r2SCAN+rVV10 predicts that C10H4Br2N4S4 (P21/c, #14) (at 1 GPa) has a hole conductivity effective mass (directional harmonic mean) of 1.086 m_0.

r2SCAN+rVV10 gives 1T-SnSe2 (P-3m1) (-0.75% biaxial strain in the (10-10) plane) a hole conductivity effective mass (directional harmonic mean) of 0.830 m_0, an E_strained − E_unstrained of 0.752 meV per atom and an average in-plane stress (σxx + σyy)/2 (tensile > 0) of -0.581 GPa.